First-principles data

1. free-standing (100) slab of polar orthorhombic (Pca21) HfO₂ with 6 cation layers, polar axis c, 1×2 cell, bare, doped with 2 Lu for Hf and 1 O vacancy per 51 Å² cell, dopants in the outermost cation layer: r2SCAN+rVV10 (remark: not checked against measurements; the doped film is only metastable) average effective coordination number of Lu 4.15, average bond length d_avg at the Lu site 2.079 Å, average Bader charge on the lutetium atoms 2.06 e, minimum distance between lutetium atoms 3.74 Å, distance from the O vacancy to the nearest Lu atom 2.30 Å, mean change of the bond vectors well away from the dopants 0.01 Å